Crystal & Theory & Remark & log₁₀[k∞(100 °C)/(cm³ molec⁻¹ s⁻¹)] & log₁₀[k∞(200 °C)/(cm³ molec⁻¹ s⁻¹)] & log₁₀[k∞(300 °C)/(cm³ molec⁻¹ s⁻¹)] & log₁₀[k∞(400 °C)/(cm³ molec⁻¹ s⁻¹)] \\
\hline
formation of Sn(CH₂)(CH₃)₃ and H₂ from Sn(CH₃)₄ and a free H atom via gas-phase abstraction & transition-state theory with Eckart tunneling on CCSD(T)//ωB97X-D3(BJ) & this method's rates of abstraction were about tenfold off measurements; its basis overbinds saddles with such heavy atoms, so the barrier is probably too low & -15.2 & -14.2 & -13.4 & -12.9 \\